Simulation summary

r2SCAN gives a KAuS(100) slab (Ccc2) an ionization energy of 2.9 eV.

r2SCAN gives BaSrV2O6 (P63/mmc) a difference in %R between polarizations (λ = 633 nm) of 1 points, a ⟨ε<sub>2</sub>^inter⟩ (λ = 800–2500 nm) of 7.0, a mean absorption cross section per unit volume of a small sphere in water at wavelengths from 700 to 1350 nm of 16.9 μm² per μm³ and a mean absorption cross section per unit volume of a small sphere in water at wavelengths from 400 to 700 nm of 2.2 μm² per μm³.

r²SCAN+U gives CdV<sub>2</sub>O<sub>6</sub> (Pbcn) a density ρ of 5.17 g/cm³ and an E<sub>hull</sub> (compound itself excluded from the hull) of 21 meV atom⁻¹. Experimentally, CdV2O6 (C2/m) has a density of 4280 kg/m³.

r2SCAN gives PtVB<sub>5</sub>P<sub>6</sub>O<sub>26</sub> (P2) a volume of 11 Å3/atom.